Relaxed structures from a DFT study of Ni at the coincidence interface of Ir(111) with O-terminated α-quartz SiO2(0001)

They can include metastable forms and reference structures, such as a clean host or a free molecule. Learned potentials proposed many of the starting structures, and made any amorphous part.

A periodic cell (Ir78NiO48Si20), relaxed in r2SCAN with the first 25 atoms held:
147
Lattice="9.5154 2.3545 0 -6.7967 7.0634 0 0.8996 0.0481 23.8872" pbc="T T T"
Ir -0.681 1.996 0.01
Ir 1.991 2.03 0.013
Ir 4.711 2.02 0.024
Ir 7.373 2.006 0.012
Ir -2.09 4.313 0.049
Ir -0.788 6.667 0.036
Ir 4.712 6.738 0.035
Ir 0.621 4.396 0.058
Si 3.661 5.939 20.969
Si 1.976 1.242 21.064
Si 6.921 3.018 21.11
Si -1.114 5.531 21.125
O 3.867 4.544 21.793
O -5.101 6.904 21.824
O 6.925 4.425 21.892
O 2.847 6.952 21.947
O -1.066 4.178 21.991
O 1.692 2.418 22.22
O -1.355 6.789 22.16
O 6.952 1.861 22.285
Ir 4.201 4.455 23.779
Ir -5.232 6.776 23.821
Ir 6.935 4.45 23.862
Ir -2.529 6.747 23.866
Ir 2.864 6.812 23.873
Ir 3.354 1.25 2.134
Ir 4.707 3.604 2.12
Ir 7.444 3.605 2.113
Ir -4.798 5.964 2.129
Ir 0.642 5.965 2.126
Ir 2.007 8.314 2.114
Ir 0.651 1.226 2.195
Ir -0.714 3.582 2.197
Ir 2.026 3.605 2.18
Ir -2.088 5.928 2.211
Ir 6.067 5.936 2.17
Ir 3.35 5.956 2.15
Ir -0.716 8.3 2.226
Ir -2.062 2.794 4.361
Ir 0.67 2.796 4.39
Ir 3.385 2.797 4.367
Ir 6.102 2.794 4.387
Ir 8.82 2.795 4.367
Ir -0.697 5.146 4.375
Ir 4.738 5.142 4.383
Ir -3.418 5.156 4.385
Ir 2.03 5.154 4.375
Ir -4.778 7.497 4.367
Ir -2.048 7.508 4.405
Ir 0.668 7.501 4.375
Ir 3.381 7.491 4.393
Ir -0.676 2.002 6.613
Ir 2.047 2.012 6.6
Ir 4.759 2.005 6.61
Ir 7.474 2.013 6.602
Ir -2.038 4.357 6.611
Ir 0.68 4.367 6.599
Ir 3.409 4.364 6.615
Ir 6.116 4.368 6.59
Ir -6.115 6.701 6.58
Ir -3.398 6.714 6.601
Ir -0.67 6.725 6.61
Ir 2.038 6.712 6.607
Ir 4.764 6.712 6.603
Ir 0.703 1.205 8.783
Ir 3.443 1.232 8.822
Ir -0.656 3.571 8.778
Ir 2.086 3.585 8.813
Ir 4.782 3.577 8.826
Ir 7.511 3.567 8.808
Ir -4.737 5.927 8.755
Ir 0.71 5.935 8.825
Ir 6.165 5.922 8.846
Ir 2.067 8.252 8.848
Ir -2.013 5.931 8.855
Ir 3.434 5.908 8.877
Ir -0.65 8.259 8.857
Ir 2.068 0.471 10.904
Ir 0.742 2.792 10.917
Ir 6.181 2.797 10.939
Ir 8.9 2.77 10.941
Ir -1.932 2.759 11.036
Ir 3.448 2.809 10.992
Ir -0.66 5.104 10.965
Ir 4.882 5.133 11.016
Ir -3.381 5.197 10.977
Ir 2.08 5.152 11.008
Ir -1.997 7.51 11.044
Ir 0.706 7.493 11.03
Ir 3.493 7.507 10.985
O 4.804 7.749 12.695
O 9.233 2.538 12.854
O 3.392 2.834 12.942
O 5.4 5.217 12.933
Ni 0.216 3.849 13.029
O 1.682 5.001 13.033
O 0.674 7.48 13.029
O -2.064 7.604 13.024
O -1.216 2.689 13.178
Si 5.3 6.595 13.776
Si -0.549 1.355 13.908
Si 4.315 1.873 13.852
Si 0.937 6.194 13.92
O 5.57 2.724 14.434
O -0.349 5.251 14.407
O 0.879 1.821 14.548
O -2.928 4.9 14.515
O 4.26 6.235 14.924
O 3.447 1.411 15.139
O 8.085 3.124 15.105
O 1.718 6.549 15.267
Si -1.618 5.042 15.435
Si 1.94 1.288 15.665
Si 6.604 2.839 15.659
Si 3.086 6.053 15.974
O -5.112 6.816 16.11
O -1.425 3.657 16.245
O 2.934 4.523 16.454
O -1.562 6.264 16.488
O -0.197 8.517 16.455
O 6.317 4.069 16.684
O 1.761 2.206 16.974
O 3.4 7.004 17.22
Si 7.256 5.197 17.381
Si -0.743 7.345 17.396
Si 3.91 8.496 17.503
Si 2.402 3.531 17.622
O 9.467 2.293 18.043
O 0.564 6.719 18.113
O 6.269 6.194 18.161
O -1.193 2.248 18.427
O 1.207 4.237 18.443
O -1.774 7.944 18.475
O 3.645 3.139 18.56
O -4.44 6.084 18.632
Si 9.151 3.423 19.134
Si 1.22 5.683 19.166
Si -3.59 4.89 19.337
Si 4.449 2.048 19.428
O 2.755 5.897 19.62
O 0.997 1.586 19.826
O -2.227 5.486 19.959
O 5.665 2.817 20.14
O 8.258 2.745 20.278
O 3.492 1.378 20.541
O 0.338 5.746 20.494
O 5.102 6.526 20.517

A periodic cell (Ir77NiO48Si20, net moment 1.2 μB), relaxed in r2SCAN with the first 25 atoms held:
146
Lattice="9.5154 2.3545 0 -6.7967 7.0634 0 0.8996 0.0481 23.8872" pbc="T T T"
Ir -0.681 1.996 0.01
Ir 1.991 2.03 0.013
Ir 4.711 2.02 0.024
Ir 7.373 2.006 0.012
Ir -2.09 4.313 0.049
Ir -0.788 6.667 0.036
Ir 4.712 6.738 0.035
Ir 0.621 4.396 0.058
Si 3.661 5.939 20.969
Si 1.976 1.242 21.064
Si 6.921 3.018 21.11
Si -1.114 5.531 21.125
O 3.867 4.544 21.793
O -5.101 6.904 21.824
O 6.925 4.425 21.892
O 2.847 6.952 21.947
O -1.066 4.178 21.991
O 1.692 2.418 22.22
O -1.355 6.789 22.16
O 6.952 1.861 22.285
Ir 4.201 4.455 23.779
Ir -5.232 6.776 23.821
Ir 6.935 4.45 23.862
Ir -2.529 6.747 23.866
Ir 2.864 6.812 23.873
Ir 3.337 1.258 2.142
Ir 4.686 3.612 2.122
Ir 7.422 3.61 2.122
Ir -4.817 5.972 2.139
Ir 0.626 5.971 2.128
Ir 1.99 8.32 2.123
Ir 0.626 1.236 2.195
Ir -0.735 3.591 2.205
Ir 2.005 3.613 2.189
Ir -2.108 5.934 2.212
Ir 6.039 5.943 2.179
Ir 3.327 5.959 2.157
Ir -0.738 8.307 2.233
Ir -2.104 2.812 4.369
Ir 0.625 2.812 4.402
Ir 3.332 2.805 4.386
Ir 6.052 2.809 4.393
Ir 8.776 2.814 4.378
Ir -3.46 5.176 4.396
Ir -0.743 5.161 4.388
Ir 1.984 5.173 4.401
Ir 4.698 5.156 4.402
Ir -4.826 7.512 4.376
Ir -2.098 7.521 4.416
Ir 0.623 7.519 4.386
Ir 3.34 7.509 4.406
Ir -0.743 2.028 6.631
Ir 1.985 2.032 6.621
Ir 4.699 2.036 6.613
Ir 7.414 2.035 6.631
Ir -2.099 4.375 6.637
Ir 0.62 4.385 6.616
Ir 3.349 4.384 6.622
Ir 6.054 4.386 6.612
Ir -6.183 6.738 6.606
Ir -3.456 6.736 6.634
Ir 1.973 6.729 6.623
Ir 4.695 6.739 6.622
Ir -0.734 6.753 6.612
Ir 0.6 1.249 8.795
Ir -0.771 3.582 8.839
Ir 4.672 3.574 8.832
Ir 7.426 3.588 8.829
Ir -4.844 5.966 8.783
Ir 0.619 5.951 8.842
Ir 6.083 5.953 8.844
Ir 3.31 1.237 8.893
Ir 1.958 3.596 8.882
Ir 3.34 5.919 8.886
Ir -2.114 5.964 8.852
Ir -0.745 8.288 8.872
Ir 1.97 8.284 8.852
Ni 8.733 2.759 10.943
Ir 1.851 0.502 10.973
Ir 3.327 2.819 11.023
Ir 6.075 2.805 10.954
Ir 0.564 2.863 10.981
Ir 4.76 5.141 10.987
Ir -3.502 5.248 10.975
Ir -0.782 5.202 10.971
Ir 1.988 5.165 11.013
Ir 0.604 7.525 11.037
Ir 3.36 7.501 10.965
Ir -2.111 7.541 11.057
Ir -2.111 2.876 11.223
O 0.343 0.173 12.526
O -0.59 2.605 12.743
O 4.931 7.609 12.739
O 5.988 5.219 12.803
O 3.377 2.843 12.971
O 1.983 5.167 12.953
O 0.709 7.504 13.009
O -2.148 7.587 13.024
Si -0.152 1.274 13.636
Si 1.032 6.142 13.829
Si 5.528 6.494 13.777
Si 4.334 1.884 13.858
O -0.303 5.316 14.245
O 5.658 2.718 14.277
O 1.091 1.713 14.539
O 8.203 3.046 14.574
O -2.822 4.834 14.637
O 4.396 5.902 14.732
O 3.601 1.465 15.239
O 1.849 6.499 15.179
Si 6.813 2.868 15.39
Si -1.417 5.114 15.394
Si 2.082 1.257 15.721
Si 3.214 5.922 15.822
O -4.976 6.78 16.123
O -1.154 3.801 16.306
O 6.62 4.181 16.328
O 6.797 1.577 16.353
O 2.988 4.427 16.377
O -1.401 6.392 16.388
O 1.803 2.166 17.021
O 3.606 6.884 17.045
Si -2.058 2.857 17.266
Si -0.622 7.488 17.302
Si 4.018 8.377 17.457
Si 2.414 3.541 17.603
O 0.631 6.844 18.106
O 2.763 9.167 18.076
O 6.415 6.055 18.165
O -1.063 2.098 18.265
O 1.22 4.318 18.363
O -1.702 8.082 18.353
O 3.629 3.203 18.603
O -4.341 5.958 18.58
Si 9.197 3.301 19.086
Si 1.226 5.745 19.13
Si -3.519 4.77 19.308
Si 4.452 2.072 19.401
O 2.757 5.942 19.615
O 0.99 1.534 19.823
O -2.212 5.45 19.957
O 8.226 2.727 20.229
O 5.638 2.822 20.179
O 3.485 1.35 20.484
O 0.325 5.755 20.456
O 5.124 6.456 20.487

A periodic cell (Ir77NiO48Si20, net moment 1.5 μB), relaxed in r2SCAN with the first 25 atoms held:
146
Lattice="9.5154 2.3545 0 -6.7967 7.0634 0 0.8996 0.0481 23.8872" pbc="T T T"
Ir -0.681 1.996 0.01
Ir 1.991 2.03 0.013
Ir 4.711 2.02 0.024
Ir 7.373 2.006 0.012
Ir -2.09 4.313 0.049
Ir -0.788 6.667 0.036
Ir 4.712 6.738 0.035
Ir 0.621 4.396 0.058
Si 3.661 5.939 20.969
Si 1.976 1.242 21.064
Si 6.921 3.018 21.11
Si -1.114 5.531 21.125
O 3.867 4.544 21.793
O -5.101 6.904 21.824
O 6.925 4.425 21.892
O 2.847 6.952 21.947
O -1.066 4.178 21.991
O 1.692 2.418 22.22
O -1.355 6.789 22.16
O 6.952 1.861 22.285
Ir 4.201 4.455 23.779
Ir -5.232 6.776 23.821
Ir 6.935 4.45 23.862
Ir -2.529 6.747 23.866
Ir 2.864 6.812 23.873
Ir 3.33 1.263 2.141
Ir 4.681 3.614 2.12
Ir 7.413 3.611 2.121
Ir -4.823 5.974 2.142
Ir 0.619 5.974 2.128
Ir 1.98 8.324 2.118
Ir 0.618 1.238 2.195
Ir -0.743 3.593 2.204
Ir 1.998 3.61 2.185
Ir -2.114 5.938 2.211
Ir 6.033 5.946 2.176
Ir 3.322 5.964 2.159
Ir -0.751 8.31 2.234
Ir 1.955 0.457 4.375
Ir -2.12 2.816 4.37
Ir 0.61 2.816 4.405
Ir 3.321 2.818 4.388
Ir 6.044 2.808 4.404
Ir 8.76 2.819 4.369
Ir -3.479 5.181 4.391
Ir -0.759 5.164 4.387
Ir 1.967 5.173 4.384
Ir 4.675 5.163 4.389
Ir -2.12 7.523 4.423
Ir 0.605 7.519 4.38
Ir 3.318 7.516 4.404
Ir -0.769 2.04 6.632
Ir 1.955 2.035 6.628
Ir 4.67 2.044 6.619
Ir 7.384 2.044 6.618
Ir -2.127 4.386 6.624
Ir 0.598 4.398 6.61
Ir 3.317 4.387 6.619
Ir 6.018 4.399 6.591
Ir -6.205 6.741 6.6
Ir -3.474 6.748 6.628
Ir 1.951 6.74 6.621
Ir 4.672 6.747 6.627
Ir -0.758 6.761 6.61
Ir 0.583 1.261 8.797
Ir -0.795 3.605 8.841
Ir 4.636 3.591 8.833
Ir 7.382 3.611 8.823
Ir -4.883 5.972 8.791
Ir 6.014 5.981 8.814
Ir 1.937 8.295 8.822
Ir 3.285 1.253 8.902
Ir 1.926 3.605 8.894
Ir -2.145 5.98 8.851
Ir 0.597 5.966 8.852
Ir 3.291 5.951 8.874
Ir -0.785 8.293 8.873
Ir 8.732 2.803 10.931
Ir 1.854 0.508 10.978
Ir 0.491 2.849 11.021
Ir 3.313 2.835 11.042
Ir 6.049 2.822 10.951
Ir -2.199 2.892 11.046
Ir -3.576 5.237 10.95
Ir -0.831 5.189 10.967
Ir 1.95 5.187 11.01
Ir 4.7 5.169 10.977
Ir 0.592 7.534 11.04
Ni 3.329 7.496 11.023
Ir -2.132 7.538 11.062
O 0.375 0.162 12.611
O -4.507 5.268 12.748
O 6.052 5.229 12.778
O -0.252 2.712 12.906
O 2.033 5.219 12.937
O 3.402 2.848 12.993
O 0.732 7.522 13.005
O -2.121 7.609 13.025
Si -0.011 1.33 13.728
Si 1.09 6.179 13.841
Si 5.611 6.499 13.763
Si 4.406 1.915 13.866
O 5.752 2.751 14.222
O -0.218 5.347 14.301
O 1.273 1.57 14.626
O 8.285 3.15 14.633
O -2.732 4.835 14.618
O 4.487 5.929 14.751
O 1.943 6.559 15.159
O 3.766 1.509 15.3
Si 6.868 2.916 15.382
Si -1.358 5.127 15.415
Si 2.269 1.229 15.819
Si 3.29 5.962 15.821
O 6.823 1.607 16.328
O -1.12 3.816 16.338
O 6.624 4.209 16.341
O -4.736 6.759 16.26
O 3.042 4.467 16.373
O -1.368 6.406 16.409
O 1.917 2.182 17.069
O 3.639 6.92 17.061
Si -2.061 2.889 17.279
Si -0.612 7.539 17.294
Si 4.056 8.398 17.514
Si 2.462 3.6 17.61
O 2.779 9.24 18.017
O 6.398 6.107 18.148
O 0.629 6.916 18.137
O -1.093 2.138 18.311
O 1.237 4.377 18.322
O -1.721 8.147 18.313
O 3.651 3.297 18.654
O -4.415 5.96 18.735
Si 9.188 3.321 19.085
Si 1.228 5.786 19.125
Si -3.527 4.763 19.347
Si 4.445 2.109 19.398
O 2.76 5.981 19.615
O 0.974 1.545 19.839
O -2.211 5.452 19.963
O 8.22 2.712 20.216
O 5.636 2.822 20.195
O 3.476 1.362 20.464
O 0.325 5.75 20.451
O 5.152 6.404 20.525

A periodic cell (Ir77NiO48Si20, net moment 1.4 μB), relaxed in r2SCAN with the first 25 atoms held:
146
Lattice="9.5154 2.3545 0 -6.7967 7.0634 0 0.8996 0.0481 23.8872" pbc="T T T"
Ir -0.681 1.996 0.01
Ir 1.991 2.03 0.013
Ir 4.711 2.02 0.024
Ir 7.373 2.006 0.012
Ir -2.09 4.313 0.049
Ir -0.788 6.667 0.036
Ir 4.712 6.738 0.035
Ir 0.621 4.396 0.058
Si 3.661 5.939 20.969
Si 1.976 1.242 21.064
Si 6.921 3.018 21.11
Si -1.114 5.531 21.125
O 3.867 4.544 21.793
O -5.101 6.904 21.824
O 6.925 4.425 21.892
O 2.847 6.952 21.947
O -1.066 4.178 21.991
O 1.692 2.418 22.22
O -1.355 6.789 22.16
O 6.952 1.861 22.285
Ir 4.201 4.455 23.779
Ir -5.232 6.776 23.821
Ir 6.935 4.45 23.862
Ir -2.529 6.747 23.866
Ir 2.864 6.812 23.873
Ir 3.337 1.254 2.14
Ir 4.691 3.612 2.123
Ir 7.423 3.608 2.119
Ir -4.814 5.968 2.138
Ir 0.628 5.969 2.128
Ir 1.992 8.317 2.121
Ir 0.628 1.231 2.195
Ir -0.735 3.587 2.205
Ir 2.007 3.606 2.186
Ir -2.105 5.93 2.213
Ir 6.046 5.937 2.18
Ir 3.331 5.957 2.154
Ir -0.736 8.306 2.232
Ir -2.094 2.8 4.38
Ir 0.632 2.804 4.399
Ir 3.342 2.802 4.375
Ir 6.052 2.798 4.404
Ir 8.78 2.806 4.37
Ir -3.456 5.169 4.391
Ir -0.738 5.155 4.385
Ir 1.986 5.159 4.391
Ir 4.695 5.157 4.398
Ir -4.822 7.507 4.381
Ir -2.092 7.515 4.412
Ir 0.628 7.512 4.387
Ir 3.344 7.503 4.405
Ir -0.744 2.023 6.624
Ir 1.985 2.02 6.625
Ir 4.701 2.025 6.623
Ir 7.418 2.029 6.624
Ir -2.094 4.367 6.634
Ir 0.626 4.377 6.613
Ir 3.35 4.373 6.621
Ir 6.054 4.38 6.6
Ir -6.176 6.728 6.605
Ir -3.449 6.725 6.626
Ir -0.726 6.742 6.61
Ir 1.982 6.722 6.621
Ir 4.703 6.723 6.613
Ir 0.634 1.238 8.8
Ir -0.755 3.58 8.828
Ir 4.689 3.566 8.841
Ir 7.433 3.583 8.829
Ir 0.635 5.937 8.839
Ir 6.094 5.94 8.842
Ir -4.825 5.965 8.775
Ir -2.109 5.96 8.85
Ir 1.989 8.268 8.847
Ir 3.326 1.229 8.874
Ir 1.976 3.569 8.886
Ir 3.35 5.905 8.881
Ir -0.736 8.267 8.868
Ir 8.808 2.76 10.936
Ni 1.914 0.506 11.032
Ir 3.337 2.796 11.013
Ir 6.109 2.783 10.956
Ir 0.567 2.854 10.984
Ir 2.007 5.147 11.022
Ir 4.773 5.128 10.986
Ir -0.771 5.182 10.962
Ir -3.501 5.256 10.951
Ir -2.093 7.516 11.043
Ir 3.384 7.51 10.957
Ir 0.632 7.508 11.054
Ir -2.098 2.864 11.251
O 0.36 0.283 12.662
O 4.883 7.658 12.697
O -0.579 2.725 12.795
O 5.956 5.26 12.8
O 3.301 2.772 12.956
O 1.98 5.156 12.964
O 0.708 7.489 13.028
O -2.134 7.58 13.007
Si -0.192 1.396 13.719
Si 4.297 1.859 13.849
Si 1.019 6.122 13.841
Si 5.487 6.551 13.751
O -0.328 5.311 14.247
O 5.587 2.738 14.285
O 8.118 3.162 14.595
O -2.863 4.899 14.603
O 1.014 1.823 14.674
O 4.364 5.952 14.711
O 3.561 1.415 15.217
O 1.817 6.463 15.207
Si 6.742 2.894 15.401
Si -1.456 5.119 15.382
Si 2.059 1.267 15.763
Si 3.204 5.917 15.824
O -5.027 6.784 16.123
O 6.77 1.568 16.319
O -1.234 3.779 16.266
O 6.525 4.168 16.388
O 3.025 4.409 16.368
O -1.415 6.376 16.403
O 1.875 2.144 17.099
O 3.593 6.874 17.052
Si 7.418 5.2 17.272
Si -0.643 7.497 17.294
Si 3.999 8.37 17.462
Si 2.442 3.56 17.62
O 0.607 6.878 18.123
O 2.75 9.154 18.096
O -1.057 2.094 18.233
O 6.412 6.052 18.197
O 1.226 4.355 18.326
O -1.734 8.114 18.323
O -4.346 5.958 18.572
O 3.639 3.265 18.653
Si 9.194 3.309 19.084
Si 1.222 5.766 19.123
Si -3.525 4.782 19.319
Si 4.445 2.088 19.402
O 2.752 5.959 19.616
O 0.983 1.542 19.828
O -2.219 5.468 19.962
O 8.225 2.742 20.229
O 5.643 2.809 20.184
O 3.481 1.35 20.477
O 0.324 5.744 20.451
O 5.122 6.468 20.5

A periodic cell (Ir77NiO48Si20, net moment 1.4 μB), relaxed in r2SCAN with the first 25 atoms held:
146
Lattice="9.5154 2.3545 0 -6.7967 7.0634 0 0.8996 0.0481 23.8872" pbc="T T T"
Ir -0.681 1.996 0.01
Ir 1.991 2.03 0.013
Ir 4.711 2.02 0.024
Ir 7.373 2.006 0.012
Ir -2.09 4.313 0.049
Ir -0.788 6.667 0.036
Ir 4.712 6.738 0.035
Ir 0.621 4.396 0.058
Si 3.661 5.939 20.969
Si 1.976 1.242 21.064
Si 6.921 3.018 21.11
Si -1.114 5.531 21.125
O 3.867 4.544 21.793
O -5.101 6.904 21.824
O 6.925 4.425 21.892
O 2.847 6.952 21.947
O -1.066 4.178 21.991
O 1.692 2.418 22.22
O -1.355 6.789 22.16
O 6.952 1.861 22.285
Ir 4.201 4.455 23.779
Ir -5.232 6.776 23.821
Ir 6.935 4.45 23.862
Ir -2.529 6.747 23.866
Ir 2.864 6.812 23.873
Ir 3.338 1.254 2.14
Ir 4.692 3.61 2.124
Ir 7.425 3.607 2.12
Ir -4.811 5.965 2.141
Ir 0.628 5.968 2.128
Ir 1.992 8.317 2.123
Ir 0.63 1.231 2.196
Ir -0.733 3.586 2.204
Ir 2.007 3.606 2.186
Ir -2.107 5.931 2.213
Ir 6.042 5.94 2.177
Ir 3.329 5.96 2.16
Ir -0.735 8.303 2.231
Ir -2.101 2.802 4.367
Ir 0.631 2.804 4.407
Ir 3.342 2.8 4.377
Ir 6.059 2.802 4.395
Ir 8.782 2.807 4.374
Ir 4.691 5.149 4.403
Ir -3.447 5.164 4.405
Ir -0.735 5.154 4.383
Ir 1.988 5.16 4.389
Ir -4.819 7.505 4.374
Ir -2.091 7.515 4.415
Ir 0.628 7.512 4.388
Ir 3.345 7.506 4.414
Ir -0.739 2.021 6.629
Ir 1.984 2.018 6.623
Ir 4.704 2.025 6.616
Ir 7.419 2.027 6.627
Ir -2.091 4.366 6.632
Ir 0.625 4.375 6.614
Ir 3.348 4.372 6.631
Ir 6.059 4.38 6.6
Ir -6.174 6.721 6.602
Ir -3.445 6.726 6.633
Ir -0.725 6.739 6.612
Ir 1.981 6.718 6.625
Ir 4.705 6.729 6.621
Ir 0.617 1.255 8.787
Ir 4.692 3.568 8.838
Ir 7.438 3.583 8.826
Ir 0.636 5.918 8.846
Ir 6.099 5.934 8.839
Ir -4.82 5.955 8.778
Ir 3.324 1.236 8.883
Ir -0.743 3.565 8.867
Ir 1.966 3.575 8.875
Ir -2.095 5.946 8.854
Ir 3.35 5.902 8.882
Ir -0.737 8.265 8.866
Ir 1.983 8.255 8.853
Ir 8.771 2.763 10.94
Ir 1.893 0.521 10.966
Ir 3.346 2.8 11.013
Ir 6.091 2.788 10.956
Ir 1.998 5.142 11.011
Ir 4.784 5.125 10.987
Ir -0.766 5.188 10.964
Ir -3.484 5.252 10.972
Ir 3.388 7.492 10.97
Ni 0.58 2.873 11.053
Ir -2.092 7.525 11.054
Ir 0.631 7.5 11.052
Ir -2.091 2.87 11.208
O 0.412 0.323 12.648
O -0.58 2.733 12.722
O 4.862 7.606 12.709
O 5.978 5.235 12.803
O 1.914 5.097 12.945
O 3.31 2.794 12.957
O 0.726 7.479 13.025
O -2.129 7.584 13.022
Si -0.192 1.455 13.685
Si 0.998 6.1 13.832
Si 5.483 6.506 13.759
Si 4.294 1.867 13.852
O -0.366 5.318 14.232
O 5.589 2.735 14.291
O 8.13 3.159 14.542
O -2.891 4.88 14.627
O 0.997 1.874 14.669
O 4.353 5.895 14.704
O 3.539 1.429 15.212
O 1.807 6.426 15.194
Si 6.767 2.892 15.379
Si -1.475 5.128 15.385
Si 2.034 1.284 15.752
Si 3.196 5.892 15.819
O -5.063 6.799 16.1
O 6.798 1.571 16.308
O -1.225 3.8 16.28
O 6.558 4.17 16.362
O 3.014 4.395 16.383
O -1.423 6.396 16.391
O 3.592 6.872 17.026
O 1.858 2.138 17.105
Si 7.434 5.196 17.268
Si -0.634 7.506 17.283
Si 4.001 8.365 17.442
Si 2.428 3.55 17.634
O 0.609 6.87 18.111
O 2.76 9.131 18.112
O -1.038 2.079 18.216
O 6.42 6.024 18.207
O 1.215 4.347 18.342
O -1.719 8.128 18.316
O -4.324 5.944 18.531
O 3.628 3.256 18.663
Si 9.2 3.299 19.082
Si 1.22 5.766 19.124
Si -3.52 4.774 19.309
Si 4.446 2.085 19.404
O 2.751 5.957 19.615
O 0.985 1.539 19.828
O -2.217 5.463 19.959
O 8.222 2.744 20.225
O 5.639 2.809 20.19
O 3.482 1.339 20.475
O 0.322 5.756 20.453
O 5.116 6.477 20.493

A periodic cell (Ir77NiO48Si20, net moment 1.4 μB), relaxed in r2SCAN with the first 25 atoms held:
146
Lattice="9.5154 2.3545 0 -6.7967 7.0634 0 0.8996 0.0481 23.8872" pbc="T T T"
Ir -0.681 1.996 0.01
Ir 1.991 2.03 0.013
Ir 4.711 2.02 0.024
Ir 7.373 2.006 0.012
Ir -2.09 4.313 0.049
Ir -0.788 6.667 0.036
Ir 4.712 6.738 0.035
Ir 0.621 4.396 0.058
Si 3.661 5.939 20.969
Si 1.976 1.242 21.064
Si 6.921 3.018 21.11
Si -1.114 5.531 21.125
O 3.867 4.544 21.793
O -5.101 6.904 21.824
O 6.925 4.425 21.892
O 2.847 6.952 21.947
O -1.066 4.178 21.991
O 1.692 2.418 22.22
O -1.355 6.789 22.16
O 6.952 1.861 22.285
Ir 4.201 4.455 23.779
Ir -5.232 6.776 23.821
Ir 6.935 4.45 23.862
Ir -2.529 6.747 23.866
Ir 2.864 6.812 23.873
Ir 3.337 1.255 2.14
Ir 4.69 3.611 2.122
Ir 7.423 3.609 2.121
Ir -4.817 5.971 2.139
Ir 0.622 5.968 2.131
Ir 1.99 8.318 2.124
Ir 0.626 1.234 2.195
Ir -0.735 3.591 2.205
Ir 2.005 3.607 2.187
Ir -2.106 5.936 2.214
Ir 6.04 5.943 2.178
Ir 3.326 5.958 2.156
Ir -0.738 8.304 2.234
Ir -2.105 2.806 4.369
Ir 0.626 2.808 4.405
Ir 3.337 2.805 4.377
Ir 6.055 2.808 4.395
Ir 8.777 2.811 4.375
Ir -3.461 5.174 4.392
Ir -0.751 5.155 4.398
Ir 1.981 5.164 4.389
Ir 4.691 5.155 4.397
Ir -4.826 7.511 4.378
Ir -2.096 7.527 4.424
Ir 0.629 7.514 4.398
Ir 3.34 7.507 4.403
Ir -0.748 2.025 6.63
Ir 1.981 2.026 6.625
Ir 4.693 2.029 6.623
Ir 7.407 2.037 6.625
Ir -2.098 4.372 6.63
Ir 0.622 4.385 6.612
Ir 3.345 4.379 6.62
Ir 6.045 4.388 6.608
Ir -6.18 6.73 6.608
Ir -3.454 6.728 6.633
Ir 1.973 6.727 6.626
Ir 4.699 6.73 6.618
Ir -0.733 6.752 6.612
Ir 0.613 1.251 8.787
Ir -0.77 3.586 8.831
Ir 4.681 3.591 8.842
Ir 7.409 3.59 8.834
Ir -4.828 5.943 8.779
Ir 0.62 5.941 8.841
Ir 3.324 1.241 8.889
Ir 1.971 3.597 8.889
Ir 3.349 5.91 8.866
Ir 6.072 5.927 8.873
Ir -2.107 5.958 8.85
Ir -0.743 8.278 8.876
Ir 1.977 8.262 8.853
Ir 8.773 2.761 10.949
Ir 1.904 0.508 10.983
Ir 3.334 2.827 11.018
Ir 6.075 2.794 10.956
Ir 0.544 2.854 10.994
Ni 4.746 5.106 11.047
Ir -0.779 5.19 10.965
Ir 1.987 5.162 11.008
Ir -3.481 5.26 10.967
Ir 3.399 7.486 10.957
Ir -2.099 7.538 11.054
Ir 0.628 7.513 11.054
Ir -2.119 2.863 11.188
O 0.367 0.255 12.68
O 5.966 5.189 12.721
O 4.823 7.522 12.671
O -0.587 2.701 12.805
O 1.987 5.164 12.944
O 3.363 2.841 12.963
O 0.703 7.491 13.028
O -2.146 7.59 13.023
Si -0.172 1.397 13.733
Si 5.506 6.437 13.708
Si 1.034 6.126 13.837
Si 4.324 1.886 13.852
O 5.64 2.73 14.274
O -0.304 5.31 14.258
O -2.848 4.849 14.527
O 8.169 3.138 14.635
O 1.058 1.827 14.656
O 4.417 5.849 14.718
O 3.59 1.459 15.229
O 1.869 6.472 15.177
Si 6.774 2.87 15.411
Si -1.468 5.102 15.353
Si 2.087 1.275 15.762
Si 3.237 5.895 15.812
O -4.995 6.79 16.116
O -1.248 3.77 16.251
O -0.024 8.598 16.314
O 6.54 4.137 16.401
O 3.006 4.407 16.384
O -1.45 6.36 16.382
O 3.632 6.872 17.024
O 1.872 2.137 17.103
Si 7.424 5.187 17.271
Si -0.659 7.467 17.282
Si 4.02 8.368 17.448
Si 2.438 3.55 17.634
O 0.592 6.836 18.102
O 2.764 9.143 18.087
O -1.038 2.089 18.224
O 6.419 6.035 18.201
O -1.734 8.096 18.321
O 1.223 4.327 18.359
O -4.332 5.951 18.564
O 3.647 3.253 18.651
Si 9.201 3.298 19.076
Si 1.219 5.753 19.127
Si -3.52 4.773 19.316
Si 4.449 2.075 19.401
O 2.751 5.96 19.613
O 0.986 1.533 19.826
O -2.213 5.46 19.959
O 8.222 2.741 20.22
O 5.644 2.798 20.184
O 3.482 1.344 20.478
O 0.326 5.754 20.458
O 5.121 6.468 20.498
